DFT results

At the DFT-r2SCAN level, an O atom (bonded to 2 In, 1 Ga and 1 Zn; 3.21 Å from the defect) at an O vacancy (charge 0; the missing O was bonded to 1 In, 1 Ga and 2 Zn; nearest metals In at 1.9 Å, Zn at 2.0 Å, Zn at 2.2 Å, Ga at 2.3 Å and Zn at 3.6 Å) in low-density amorphous InGaZnO₄ (5.53 g/cm³) (remark: not checked against measurements; a learned potential made the glass; with the core hole its sign may differ) shows a ΔE_B(O 1s, initial state) with respect to the pristine-film O average of 0.11 eV and an initial-state O 1s core-level shift (CLS) from the same atom's binding energy in the pristine structure of -0.07 eV.